First-principles data

formula & system & method & remark & total electron ionization cross section at 15 eV [Å²] & total electron ionization cross section at 20 eV [Å²] & total electron ionization cross section at 30 eV [Å²] & total electron ionization cross section at 50 eV [Å²] & total electron ionization cross section at 70 eV [Å²] & total electron ionization cross section at 100 eV [Å²] \\
\hline
gaseous CF3CH2CF3 & name: 1,1,1,3,3,3-hexafluoropropane & binary-encounter-Bethe (BEB) theory on G0W0 levels//ωB97X-D3(BJ) & not checked against measurements & 0.0243 & 1.23 & 4.81 & 9.07 & 11.0 & 11.9 \\